First-principles data

## bilayer of H-WSeTe (Se-W-Te from the bottom) in AbA AbA stacking, registry given bottom first, anions in caps
rev-vdW-DF2 results
remark: not checked against measurements; sensitive to the choice of valence shells
relative stacking energy (AbA BcB set to zero): 85.13 meV per unit cell
d_int (distance between the layers' facing atomic planes): 3.948 Å

## bilayer of H-MoSTe (S-Mo-Te from the bottom) midway between AbA BcB and AbA CaC stacking, registry given bottom first, anions in caps
HSE06-D3(BJ) on r²SCAN+rVV10 geometries results
remark: not checked against measurements; rough, as the gap is nearly or fully closed; sensitive to the layer spacing, which this method didn't relax
relative stacking energy (AbA BcB set to zero): 44.56 meV per unit cell

## bilayer of H-WSTe (Te-W-S from the bottom) on H-WSTe (S-W-Te from the bottom) in AbA AbA stacking, registry given bottom first, anions in caps
rev-vdW-DF2 results
remark: not checked against measurements; sensitive to the choice of valence shells
relative stacking energy (AbA BcB set to zero): 67.57 meV per unit cell
d_int (distance between the layers' facing atomic planes): 4.169 Å